UWO5 (P2221) | r2SCAN+U | formation energy relative to the convex hull: 22 meV per atom | mass density: 8.49 g/cc
Sc₅CuS₈ (F4̄3m, no. 216) | r2SCAN shifted to the HSE06 gap | refractive index in the long-wavelength limit: 2.58 | high-frequency dielectric constant ε_∞: 6.67 | RI at 589 nm: 2.90 | direct-transition absorption onset at α = 1 × 10⁴ cm⁻¹: 2.17 eV | computed E_onset − E_g: 0.07 eV | direct-transition absorption onset at α = 10 × 10⁴ cm⁻¹: 3.13 eV
BaSrSn2Sb (Imm2), 121Sb Mössbauer spectrum | r2SCAN+rVV10 | isomer shift at Sb nuclei (InSb standard): 0.10 mm/s | Sb quadrupole coupling constant: -14.93 mm/s | electric field gradient (EFG) V_zz at antimony nuclei: 34.0 ×10²¹ V/m² | EFG asymmetry (Sb): 0.44
Mg₄Bi₂O₉ (P3̄c1, no. 165) | GW (G0W0 from r2SCAN) | computed minimum vertical gap between the valence and conduction bands: 3.37 eV | spectral weight of the quasiparticle peak at the VBM: 0.73 | spectral weight of the quasiparticle peak at the CBM: 0.79 | computed band gap with SOC: 3.36 eV | computed spin-orbit-corrected direct band-gap energy: 3.40 eV
RbGaBiH (P3m1) | r2SCAN+rVV10 | atomic volume: 27.1 Å³/atom
Zr5Pb3S (P63/mcm) | r²SCAN | mean interband ε″ (800–2500 nm): 31
Zn₄Ni₃ (R3̄m, no. 166) | r²SCAN | imaginary part of the interband dielectric function at 3 eV: 12 | imaginary part of the interband dielectric function at 5 eV: 5.5
Zn₃AuY (Cmcm, no. 63) | r²SCAN | unscreened free-electron (Drude) plasma energy: 6.01 eV | unscreened plasma energy (minimum over polarisation directions): 5.43 eV | lowest volume plasmon energy E_p: 12.55 eV | localised surface plasmon Q factor (−ε_1/ε_2) for 633 nm light: 1.5 | solar absorptance α_s (opaque): 27 % | visible light transmission (VLT) through a 10 nm film: 42 %